Calculated properties

Within ωB97X-D3(BJ), the formation of Co(SiH2Cl)Cl(CO)3 from Co(CO)3 and SiH2Cl2 by gas-phase oxidative addition is found to have a Hirshfeld atomic charge q(Co) in the product of -0.02 e.